First-principles data

4H-SiC (space group P63mc), interstitial C next to interstitial H, 4H polytype, charge 0, spin 1/2, about Cs symmetry, nucleus: Si with 4 C at 1.77 to 1.89 Å, 1.77 Å from the atom with the most spin
functional: HSE06 hybrid DFT
remark: the isotropic part lacks core polarization
smallest-magnitude principal value of the ²⁹Si hyperfine tensor: 30.4 MHz
middle principal silicon-29 HFC value by magnitude: 30.7 MHz
largest-magnitude principal component of A(²⁹Si): 33.0 MHz

diamond cubic Si (space group Fd-3m), Mo on Si's site, charge -1, spin 1/2, about D2d symmetry, nucleus: Si with 4 Si at 2.35 to 2.36 Å, 5.94 Å from the atom with the most spin, mean of 4 alike
functional: HSE06 hybrid DFT
remark: the isotropic part lacks core polarization
smallest-magnitude principal value of the ²⁹Si hyperfine tensor: -0.93 MHz
middle principal silicon-29 HFC value by magnitude: -0.98 MHz
largest-magnitude principal component of A(²⁹Si): -1.85 MHz

β-Si₃N₄, V_{N}-P_{Si} complex, charge +1, spin 1/2, on the N site with 3 Si at a mean 1.74 Å, about C1 symmetry, nucleus: Si with 4 N at 1.72 to 1.75 Å, 2.91 Å from the atom with the most spin
functional: HSE06 hybrid DFT
remark: this charge is never the stable one; the isotropic part lacks core polarization
smallest-magnitude principal value of the ²⁹Si hyperfine tensor: -20.2 MHz
middle principal silicon-29 HFC value by magnitude: -20.3 MHz
largest-magnitude principal component of A(²⁹Si): -26.2 MHz

alpha-quartz SiO₂ (space group P3₂21), Fᵢ-Mg_{Si} complex, charge -2, spin 1/2, about C1 symmetry, nucleus: Si with 4 O at 1.59 to 1.62 Å, 3.25 Å from the atom with the most spin
functional: HSE06 hybrid DFT
remark: the isotropic part lacks core polarization
smallest-magnitude principal value of the ²⁹Si hyperfine tensor: 2.22 MHz
middle principal silicon-29 HFC value by magnitude: 3.20 MHz
largest-magnitude principal component of A(²⁹Si): 3.52 MHz